Simulation summary

At the HSE06+D3 level, hexagonal YHBrI (space group P63mc, no. 186) (-1% uniaxial strain along [0001]) shows a volume of 25 Å³ per atom.